Li2GeS3 (space group Cmc21, orthorhombic) by DFT-r2SCAN -> phononic thermal conductivity κ_ph parallel to the crystallographic a axis at 300 K from the BTE at the r2SCAN level 5.32 W/m-K, r2SCAN lattice thermal conductivity κ_L in the b direction at 300 K from the phonon Boltzmann equation 6.17 W/m-K, lattice contribution to the c-axis thermal conductivity at 300 K from Boltzmann transport theory at the r2SCAN level 7.83 W/m-K, mean free path above which phonons carry half of the heat at 300 K (Boltzmann transport, r²SCAN) 54.6 nm, isotopically pure average lattice thermal conductivity at 300 K (r2SCAN, BTE) 6.56 W/m-K, relative weight of four-phonon processes in the scattering of heat-conducting phonons at 300 K (r2SCAN Boltzmann transport) 12.8 %
In3AsSe6 (space group P-1, triclinic) by r²SCAN+rVV10 -> phononic thermal conductivity κ_ph parallel to the crystallographic a axis at 300 K from the BTE at the r2SCAN level 1.33 W/m-K, r2SCAN lattice thermal conductivity κ_L in the b direction at 300 K from the phonon Boltzmann equation 0.87 W/m-K, lattice contribution to the c-axis thermal conductivity at 300 K from Boltzmann transport theory at the r2SCAN level 0.63 W/m-K, mean free path above which phonons carry half of the heat at 300 K (Boltzmann transport, r²SCAN) 11.4 nm, isotopically pure average lattice thermal conductivity at 300 K (r2SCAN, BTE) 0.91 W/m-K, relative weight of four-phonon processes in the scattering of heat-conducting phonons at 300 K (r2SCAN Boltzmann transport) 9.0 %
Ca2V2O7 (space group C2/m) by DFT-r2SCAN -> phononic thermal conductivity κ_ph parallel to the crystallographic a axis at 300 K from the BTE at the r2SCAN level 4.13 W/m-K, r2SCAN lattice thermal conductivity κ_L in the b direction at 300 K from the phonon Boltzmann equation 3.14 W/m-K, lattice contribution to the c-axis thermal conductivity at 300 K from Boltzmann transport theory at the r2SCAN level 3.53 W/m-K, mean free path above which phonons carry half of the heat at 300 K (Boltzmann transport, r²SCAN) 10.1 nm, isotopically pure average lattice thermal conductivity at 300 K (r2SCAN, BTE) 3.63 W/m-K, relative weight of four-phonon processes in the scattering of heat-conducting phonons at 300 K (r2SCAN Boltzmann transport) 22.3 %
Mg8ZnN6 (space group P63/mcm) by DFT-r2SCAN -> phononic thermal conductivity κ_ph parallel to the crystallographic a axis at 300 K from the BTE at the r2SCAN level 6.09 W/m-K, r2SCAN lattice thermal conductivity κ_L in the b direction at 300 K from the phonon Boltzmann equation 6.09 W/m-K, lattice contribution to the c-axis thermal conductivity at 300 K from Boltzmann transport theory at the r2SCAN level 8.66 W/m-K, mean free path above which phonons carry half of the heat at 300 K (Boltzmann transport, r²SCAN) 44.8 nm, isotopically pure average lattice thermal conductivity at 300 K (r2SCAN, BTE) 7.13 W/m-K, relative weight of four-phonon processes in the scattering of heat-conducting phonons at 300 K (r2SCAN Boltzmann transport) 4.1 %
h-BN (space group P63/mmc) by r²SCAN+rVV10 -> phononic thermal conductivity κ_ph parallel to the crystallographic a axis at 300 K from the BTE at the r2SCAN level 295.76 W/m-K, r2SCAN lattice thermal conductivity κ_L in the b direction at 300 K from the phonon Boltzmann equation 295.76 W/m-K, lattice contribution to the c-axis thermal conductivity at 300 K from Boltzmann transport theory at the r2SCAN level 6.08 W/m-K, mean free path above which phonons carry half of the heat at 300 K (Boltzmann transport, r²SCAN) 77.5 nm, isotopically pure average lattice thermal conductivity at 300 K (r2SCAN, BTE) 252.12 W/m-K, relative weight of four-phonon processes in the scattering of heat-conducting phonons at 300 K (r2SCAN Boltzmann transport) 9.0 %; vs experiment: thermal conductivity = 400 W/(m K) (hexagonal, in the basal plane), thermal conductivity = 2.9 W/(m K) (hexagonal (α-BN), along c)
Sr2CuCoN2 (space group Pmmm) by DFT-r2SCAN (remark: without scattering by electrons or spins) -> phononic thermal conductivity κ_ph parallel to the crystallographic a axis at 300 K from the BTE at the r2SCAN level 32.66 W/m-K, r2SCAN lattice thermal conductivity κ_L in the b direction at 300 K from the phonon Boltzmann equation 22.28 W/m-K, lattice contribution to the c-axis thermal conductivity at 300 K from Boltzmann transport theory at the r2SCAN level 5.90 W/m-K, isotopically pure average lattice thermal conductivity at 300 K (r2SCAN, BTE) 20.65 W/m-K, κ_L along the highest-κ direction at 300 K (r2SCAN, BTE) 32.66 W/m-K
GaInAu2O4 (space group P-3m1, trigonal) by DFT-r2SCAN -> phononic thermal conductivity κ_ph parallel to the crystallographic a axis at 300 K from the BTE at the r2SCAN level 11.90 W/m-K, r2SCAN lattice thermal conductivity κ_L in the b direction at 300 K from the phonon Boltzmann equation 11.90 W/m-K, lattice contribution to the c-axis thermal conductivity at 300 K from Boltzmann transport theory at the r2SCAN level 21.45 W/m-K, mean free path above which phonons carry half of the heat at 300 K (Boltzmann transport, r²SCAN) 59.0 nm, isotopically pure average lattice thermal conductivity at 300 K (r2SCAN, BTE) 15.11 W/m-K, relative weight of four-phonon processes in the scattering of heat-conducting phonons at 300 K (r2SCAN Boltzmann transport) 12.3 %
ordered Ba0.25Sr0.75O (space group Pm-3m, cubic) by DFT-r2SCAN -> phononic thermal conductivity κ_ph parallel to the crystallographic a axis at 300 K from the BTE at the r2SCAN level 4.03 W/m-K, r2SCAN lattice thermal conductivity κ_L in the b direction at 300 K from the phonon Boltzmann equation 4.03 W/m-K, lattice contribution to the c-axis thermal conductivity at 300 K from Boltzmann transport theory at the r2SCAN level 4.03 W/m-K, mean free path above which phonons carry half of the heat at 300 K (Boltzmann transport, r²SCAN) 22.7 nm, isotopically pure average lattice thermal conductivity at 300 K (r2SCAN, BTE) 4.04 W/m-K, relative weight of four-phonon processes in the scattering of heat-conducting phonons at 300 K (r2SCAN Boltzmann transport) 15.0 %
HgZnS2 (space group P-4m2) by r²SCAN+rVV10 -> phononic thermal conductivity κ_ph parallel to the crystallographic a axis at 300 K from the BTE at the r2SCAN level 2.72 W/m-K, r2SCAN lattice thermal conductivity κ_L in the b direction at 300 K from the phonon Boltzmann equation 2.72 W/m-K, lattice contribution to the c-axis thermal conductivity at 300 K from Boltzmann transport theory at the r2SCAN level 1.04 W/m-K, mean free path above which phonons carry half of the heat at 300 K (Boltzmann transport, r²SCAN) 9.7 nm, isotopically pure average lattice thermal conductivity at 300 K (r2SCAN, BTE) 2.20 W/m-K, relative weight of four-phonon processes in the scattering of heat-conducting phonons at 300 K (r2SCAN Boltzmann transport) 34.0 %
MgCa2BaSi2O8 (space group P-3, trigonal) by DFT-r2SCAN -> phononic thermal conductivity κ_ph parallel to the crystallographic a axis at 300 K from the BTE at the r2SCAN level 3.19 W/m-K, r2SCAN lattice thermal conductivity κ_L in the b direction at 300 K from the phonon Boltzmann equation 3.19 W/m-K, lattice contribution to the c-axis thermal conductivity at 300 K from Boltzmann transport theory at the r2SCAN level 3.81 W/m-K, mean free path above which phonons carry half of the heat at 300 K (Boltzmann transport, r²SCAN) 12.2 nm, isotopically pure average lattice thermal conductivity at 300 K (r2SCAN, BTE) 3.42 W/m-K, relative weight of four-phonon processes in the scattering of heat-conducting phonons at 300 K (r2SCAN Boltzmann transport) 12.5 %
CuCdAlS3 (space group Cm) by DFT-r2SCAN -> phononic thermal conductivity κ_ph parallel to the crystallographic a axis at 300 K from the BTE at the r2SCAN level 4.92 W/m-K, r2SCAN lattice thermal conductivity κ_L in the b direction at 300 K from the phonon Boltzmann equation 6.88 W/m-K, lattice contribution to the c-axis thermal conductivity at 300 K from Boltzmann transport theory at the r2SCAN level 5.07 W/m-K, mean free path above which phonons carry half of the heat at 300 K (Boltzmann transport, r²SCAN) 167.1 nm, isotopically pure average lattice thermal conductivity at 300 K (r2SCAN, BTE) 5.76 W/m-K, relative weight of four-phonon processes in the scattering of heat-conducting phonons at 300 K (r2SCAN Boltzmann transport) 17.9 %
Ag2InAlTe4 (space group I-4) by r²SCAN+rVV10 -> phononic thermal conductivity κ_ph parallel to the crystallographic a axis at 300 K from the BTE at the r2SCAN level 1.48 W/m-K, r2SCAN lattice thermal conductivity κ_L in the b direction at 300 K from the phonon Boltzmann equation 1.48 W/m-K, lattice contribution to the c-axis thermal conductivity at 300 K from Boltzmann transport theory at the r2SCAN level 1.38 W/m-K, mean free path above which phonons carry half of the heat at 300 K (Boltzmann transport, r²SCAN) 79.9 nm, isotopically pure average lattice thermal conductivity at 300 K (r2SCAN, BTE) 1.45 W/m-K, relative weight of four-phonon processes in the scattering of heat-conducting phonons at 300 K (r2SCAN Boltzmann transport) 29.0 %